- Ba3Bi4 in Fdd2: r²SCAN+rVV10 shear modulus 12 GPa, modulus of elasticity 32 GPa
- α-quartz-type GaAsO<sub>4</sub>: DFT-r2SCAN shear modulus 23 GPa, modulus of elasticity 57 GPa